DFT results

[RPBE//rev-vdW-DF2] Si₃H₈* → SiH₃SiH₂* + SiH₃* on Cl-precovered, Si-terminated CoSi₂(111) (9.0 Cl/nm²), cell cross-section 1.12 nm^2 (remark: the layer rearranges into a higher form than its reference, and a lower one may exist; an adsorbed state may be short-lived; the surface itself rearranges; may include a further rebuilding of the surface; only an estimate, as no saddle converged; the top lies below the separated reactants or products): reverse activation barrier from the separately adsorbed products = -0.96 eV
[HSE06 on r2SCAN+rVV10 geometries] La,Mo-codoped polar orthorhombic ZrO₂ (Pca2₁) with 6.25% La and 3.12% Mo on the cation sites, zero external stress, one special quasi-random Zr₂₉La₂MoO₆₄ cell, domain-wall-free switching with interchange of the spacer and polar layers (remark: not checked against measurements): switching barrier = 24.7 meV per formula unit
[r2SCAN with semicore states] amorphous Ga-Zn oxide (Ga:Zn = 1:1), Ga atom (bonded to 5 O at 1.84 to 2.07 Å), defect-free, quenched sample 3 (remark: such values missed their lab check; a learned potential made the glass): quadrupole coupling C_Q of ⁷¹Ga = 18.2 MHz
[DFT-PBEsol] cubic AlAs, Fᵢ center, charge state -1: on-site force constant of F (softest direction) = 3.0 eV/Å², on-site force constant of F (intermediate direction) = 5.0 eV/Å², on-site force constant of F (stiffest direction) = 5.5 eV/Å²